Compound	Case	Theory	Remark	Result
amorphous multicomponent oxide with In, Ga and Zn cations in a mole ratio of 3:1:2	O atom (neighbours Zn at 1.97 Å (which has 3 O), Zn at 1.99 Å (4 O), In at 2.18 Å (6 O), In at 2.26 Å (6 O); 3.05 Å from the defect) at an O vacancy (charge +1; the missing O was bonded to 3 In and 1 Zn; nearest metals Zn at 1.7 Å, In at 2.1 Å, In at 2.4 Å, In at 2.7 Å and In at 3.4 Å)	HSE06 on r2SCAN geometries	not checked against measurements; a learned potential made the glass; it may ionize in a larger cell; this form is never the stable one in HSE06	isotropic ¹⁷O hyperfine coupling -59.1 MHz; principal ¹⁷O hyperfine value (smallest in size) -49.9 MHz; principal ¹⁷O hyperfine value (middle in size) -50.2 MHz; principal ¹⁷O hyperfine value (largest in size) -77.3 MHz
reactant complex of the gas-phase abstraction Rh(C2H4)2(acac) + H → Rh(CH3C(O)CHC(CH2)O)(C2H4)2 + H2	doublet; acac: acetylacetonate	PW6B95-D3(BJ)//ωB97X-D3(BJ)	not checked against measurements	enthalpy at 298 K relative to the separated reactants -102.0 kJ/mol
near-interfacial V_O defect with one N atom added, a-SiO2 on a-InGaZnO4, model #2	0.5 Å into the a-InGaZnO4 from interface 1	HSE06	one site in one model; the glass itself may hold the carrier; this method missed its lab check	transition level above valence band of amorphous InGaZnO4 (0/-1) 1.84 eV
CuAu-I ordered In0.5Ga0.5As	substitutional C impurity at the As site neighboring a substitutional C impurity at the As site (CAs–CAs), alternating In and Ga (001) planes (real alloy largely random), charge state +2	r2SCAN	leaves out electrons in basins with no nucleus	Bader charge of In (one atom 1.5 Å from the defect's centre) 0.54 e; Bader charge of In (one atom 2.9 Å from the defect's centre) 0.81 e; Bader charge of Ga (one atom 2.9 Å from the defect's centre) 0.82 e; Bader charge of In (one atom 3.4 Å from the defect's centre) 0.55 e; Bader charge of As (one atom 3.5 Å from the defect's centre) -0.66 e; Bader charge of As (mean over 2 atoms 3.8 Å from the defect's centre) -0.69 e
gaseous MgCp(SH)	name: (cyclopentadienyl)(sulfanyl)magnesium	ωB97M-V//ωB97X-D3(BJ)	-	Mg 3s share of the extra electron's orbital in the relaxed anion 60 %; S 3p share of the extra electron's orbital in the relaxed anion 9 %; share of the extra electron's orbital in the relaxed anion that lies outside the free atoms' occupied shells 26 %; root-mean-square radius of the extra electron's orbital in the relaxed anion 2.8 Å
electron-impact dissociative attachment of SiH2BrI gas forming SiH2I and Br⁻	-	r2SCAN-D4//ωB97X-D3(BJ)	not checked against measurements	thermochemical threshold energy at 0 K 0.45 eV
Al-doped HfO2/SiO2/Si(001)	O atom (bonded to 4 Hf at 2.08 to 2.42 Å; 4.8 Å into the amorphous HfO2 from the SiO2/HfO2 interface nearest the channel's upper face) in a stack	HSE06 ΔSCF	atoms' shifts narrowly missed their lab check; one small model of the interface; includes this model's interface dipole	core-level O 1s binding-energy shift (relative to the mean line inside the amorphous SiO2 on the channel's upper face) -0.77 eV
SiMe3(NMe2) adsorbed on 4H-SiC(0001), with one H on each top Si atom	intact molecule, surface coverage 1.02 nm^-2	HSE06-D3//r2SCAN+rVV10	not checked against measurements	adsorption energy (negative if bound) -0.56 eV
gas-phase dissociative ionization e⁻ + Ru(CO)4(thf) → Ru(CO)4⁺ + THF + 2 e⁻	thf: tetrahydrofuran	ωB97M-V//ωB97X-D3(BJ)	not checked against measurements	thermochemical threshold energy at 0 K 7.80 eV
CHCHCHCHC* ⟶ CHCHCHC* + CH* dissociation on the mixed Ru/Si-terminated (110) facet of RuSi (CsCl type)	-	rev-vdW-DF2	this method missed its lab check; the surface itself rearranges	activation barrier from the adsorbed reactant 1.14 eV
polar orthorhombic (Pca21) ZrO2 with Sc on 6.25% of the cation sites and Mo on 3.12% of the cation sites	0 GPa, Zr29Sc2MoO64 quasirandom supercell, single configuration, single domain, 1-axis on the long axis, 3-axis on the polarization vector as defined from cubic fluorite	PBEsol	not checked against measurements	elastic constant C44 79 GPa; elastic constant C55 78 GPa; elastic constant C66 114 GPa
the gas-phase dissociative electron attachment e⁻ + GeCl3(NHMe) → GeCl2(NHMe)⁻ + Cl	-	r2SCAN-D4//ωB97X-D3(BJ)	not checked against measurements	thermochemical threshold energy at 0 K 0.80 eV